tetragonal V8W in I4/mmm was studied in HSE06, where its N(E) within ~0.4 eV of EF equals 1.074 states/eV per atom.
Ni(Cu) (site 3 of 5) in trigonal Ru2Co5Cu5 in P3m1 (6.67% Ni) was studied in PBEsol, where its cell length a equals 2.542 Å, its lattice parameter c equals 24.41 Å, its doped-site bond distance d_avg, averaged over the 12 nearest neighbours equals 2.524 Å and its atomic volume change ΔΩ/Ω0 equals -0.193 %.
Ti(Hf)⁰ (site 3 of 3) in monoclinic Hf5TiN6 in P2/m (24-atom cell, from the pure elements) was studied in PBEsol, where its E_form equals 0.09 eV.
Within AM05, a neutral S vacancy in Ba4Bi2S in C2/m (28-atom cell) is found to have a total magnetization of the cell of 0.000 μB and a highest spin moment of any atom of 0.000 μB.